We ran transition-state theory with Eckart tunneling on PW6B95-D3(BJ)//ωB97X-D3(BJ) on the gas-phase oxidative addition of Si2H6 to PtCl2(CO) to form Pt(SiH3)2Cl2(CO) (remark: the same calculation in ωB97M-V missed its lab check on rates; in ωB97M-V at 300 °C it's limited by collisions, so only an upper bound; overstated, as the saddle lies below the reactants; may be far slower at low pressure) and found that its decadic logarithm of the reaction rate constant in cm³ per molecule per second at 100 °C in the high-pressure limit is -9.5, its decadic logarithm of the reaction rate constant in cm³ per molecule per second at 200 °C in the high-pressure limit is -9.5, its decadic logarithm of the reaction rate constant in cm³ per molecule per second at 300 °C in the high-pressure limit is -9.4 and its decadic logarithm of the reaction rate constant in cm³ per molecule per second at 400 °C in the high-pressure limit is -9.5.
When the bond-breaking step that turns adsorbed BBB into adsorbed B2 plus boron adatom on Al/Ni-terminated NiAl(110) is calculated with RPBE//rev-vdW-DF2 (remark: the saddle has no imaginary mode on a rigid slab; the surface itself rearranges), the activation barrier relative to the adsorbed reactant is 1.40 eV.
We ran PBE0-D3(BJ) on the gas-phase reaction AlBr → Al + Br (remark: not checked against measurements) and found that its ΔH_diss(298 K) of the bond is 432.0 kJ mol⁻¹ and its ΔS_rxn at 298 K and 1 bar is 100 J/(mol K).
We ran HSE06 on r2SCAN+rVV10 geometries on zincblende AlN with 25% Y cation substitution (fully relaxed, single Al36Y12N48 SQS) (remark: not checked against measurements) and found that its ΔEv relative to wurtzite (anion alignment) is -0.05 eV and its ΔEc relative to wurtzite (anion-aligned) is -0.42 eV.
We ran scalar-relativistic MP2 on the carbon–hafnium neutral-atom pair in isolation (lowest state found, referenced to the free atoms) (remark: not checked against measurements; lacks spin-orbit coupling, which matters here; less sure, as one determinant describes the pair poorly) and found that its interatomic potential energy U(r) at r = 1.1 Å is 20.80 eV.
We ran transition-state theory on r2SCAN+rVV10 (no better than guessing on published processes) on the initial uptake of HfCl4 with no inhibitor on bare CoSi2(111), ending in a Si-Co-Si trilayer versus amorphous SiO2 with 4.1 OH per nm² (p_precursor = 10 Pa) (remark: this method missed its lab check on sticking probabilities; first steps on ideal surfaces, not a film's selectivity; one patch of a glass that a learned potential made; the limits are for a further step that takes 1 s or no time; the slab has a lower form; this approach missed its lab check on selectivity; uptake on CoSi2(111) may be too high) and found that its log₁₀ of uptake rate on CoSi2(111) over SiO2 (lower limit, 150 °C) is -3.3, its log₁₀ of uptake rate on CoSi2(111) over SiO2 (lower limit, 250 °C) is -5.9, its log₁₀ of uptake rate on CoSi2(111) over SiO2 (lower limit, 350 °C) is -7.6, its log10 of the CoSi2(111)/SiO2 uptake rate ratio, upper limit, at 150 °C is 0.0, its log10 of the CoSi2(111)/SiO2 uptake rate ratio, upper limit, at 250 °C is 0.0 and its log10 of the CoSi2(111)/SiO2 uptake rate ratio, upper limit, at 350 °C is 0.0.
We ran transition-state theory on optB88-vdW//r2SCAN+rVV10 on the reaction HfCl4 → HfCl3* + Cl* at a full inhibitor layer of (dimethylamino)trimethylsilane (bound by SiMe3(NMe2) → SiC5H14N* + ½ H2; 1.9 per nm²), less one molecule per cell, on bare Ru(0001) slab (surface cell area 1.57 nm², p = 10 Pa) (remark: not checked against measurements; the product can fall back, so it assumes a further step that takes 1 s; with estimated vibrations) and found that its log10(net TOF / s⁻¹) at 150 °C, without competing reactions is -3.5, its log10(net TOF / s⁻¹) at 250 °C, without competing reactions is -2.7 and its log10(net TOF / s⁻¹) at 350 °C, without competing reactions is -2.2.
We ran rev-vdW-DF2 on r2SCAN+rVV10 geometries on one palladium atom on a free-standing, defect-free graphene sheet (remark: the same calculation in r2SCAN+rVV10 missed its lab check) and found that its depth of the deepest binding site below the free-atom energy (positive if bound) is 1.30 eV and its transition-state energy relative to the isolated atom, for passage through the sheet is 8.56 eV.